ωB97M-V/C-PCM//B3LYP-D4 with no outer waters and a literature proton hydration energy run on aqueous half-reaction [SnF(OH)3(H2O)2] + 2 e⁻ ⇌ [SnF(OH)3]²⁻ + 2 H2O (remark: the same calculation in ωB97M-V/SMD missed its lab check) finished: standard redox potential (vs. SHE) = -0.59 V
LC-ωPBE-D3(BJ)/SMD//B3LYP-D4 with no outer waters and a literature proton hydration energy run on aqueous half-reaction [Ru(NH3)(H2O)5]³⁺ + e⁻ ⇌ [Ru(NH3)(H2O)5]²⁺ (remark: the same calculation in ωB97M-V/SMD missed its lab check; the method's mean absolute error on like measurements is 0.44 V) finished: standard redox potential (vs. SHE) = 0.65 V
PBE0-D3(BJ)/SMD//B3LYP-D4 with no outer waters and a literature proton hydration energy run on aqueous half-reaction [SnCl(H2O)5]³⁺ + 2 e⁻ ⇌ [SnCl(H2O)3]⁺ + 2 H2O (remark: the same calculation in ωB97M-V/SMD missed its lab check; the method's mean absolute error on like measurements is 0.38 V) finished: standard redox potential (vs. SHE) = 1.16 V
PBE0-D3(BJ)/SMD//B3LYP-D4 with 12 explicit outer waters run on aqueous half-reaction [Mn(NH3)4(H2O)2]³⁺ + e⁻ ⇌ [Mn(NH3)4(H2O)2]²⁺ (remark: the method's mean absolute error on like measurements is 0.19 V) finished: standard redox potential (vs. SHE) = 0.92 V
PBE0-D3(BJ)/SMD//B3LYP-D4 with no outer waters run on aqueous half-reaction [RuO3(OH)(H2O)]⁻ + H2O + 2 H⁺ + 2 e⁻ ⇌ [Ru(OH)5(H2O)]⁻ (remark: the same calculation in ωB97M-V/SMD missed its lab check; the method's mean absolute error on like measurements is 0.38 V) finished: standard redox potential (vs. SHE) = 0.87 V
r2SCAN-D4/SMD//B3LYP-D4 with no outer waters and a literature proton hydration energy run on aqueous half-reaction [Ir(OH)2(H2O)4]²⁺ + e⁻ ⇌ [Ir(OH)2(H2O)4]⁺ (remark: the same calculation in ωB97M-V/SMD missed its lab check; the method's mean absolute error on like measurements is 0.26 V) finished: standard redox potential (vs. SHE) = 0.62 V
ωB97M-V/SMD//B3LYP-D4 with 12 explicit outer waters plus a DLPNO-CCSD(T) correction found without them run on reduction [SnCl(OH)4(H2O)]⁻ + 2 H⁺ + 2 e⁻ → [SnCl(OH)2]⁻ + 3 H2O in aqueous solution (remark: the method's mean absolute error on like measurements is 0.09 V) finished: standard redox potential (vs. SHE) = 0.07 V
LC-ωPBE-D3(BJ)/SMD//B3LYP-D4 with no outer waters run on aqueous half-reaction [MoOF4(H2O)]⁻ + H⁺ + e⁻ ⇌ [MoF4(OH)(H2O)]⁻ (remark: the same calculation in ωB97M-V/SMD missed its lab check; the method's mean absolute error on like measurements is 0.44 V) finished: standard redox potential (vs. SHE) = -0.27 V
PBE0-D3(BJ)/SMD//B3LYP-D4 with 12 explicit outer waters run on aqueous half-reaction [Cu(NH3)(H2O)4]²⁺ + e⁻ ⇌ [Cu(NH3)(H2O)2]⁺ + 2 H2O (remark: the method's mean absolute error on like measurements is 0.19 V) finished: standard redox potential (vs. SHE) = 0.26 V
ωB97M-V/SMD//B3LYP-D4 with 12 explicit outer waters run on aqueous half-reaction [Fe(CN)(H2O)5]²⁺ + e⁻ ⇌ [Fe(CN)(H2O)5]⁺, ligand, in any protonation state: cyanide (remark: the method's mean absolute error on like measurements is 0.19 V; a structure keeps a stray imaginary mode) finished: standard redox potential (vs. SHE) = 0.92 V
ωB97M-V/C-PCM//B3LYP-D4 with no outer waters and a literature proton hydration energy run on aqueous half-reaction [Mn(NH3)3(H2O)3]³⁺ + e⁻ ⇌ [Mn(NH3)3(H2O)3]²⁺ (remark: the same calculation in ωB97M-V/SMD missed its lab check) finished: standard redox potential (vs. SHE) = 2.00 V
r2SCAN-D4/SMD//B3LYP-D4 with no outer waters and a literature proton hydration energy run on the aqueous half-reaction [FeCl3(H2O)3] + e⁻ ⇌ [FeCl3(H2O)2]⁻ + H2O (remark: the same calculation in ωB97M-V/SMD missed its lab check; the method's mean absolute error on like measurements is 0.26 V) finished: standard redox potential (vs. SHE) = 0.13 V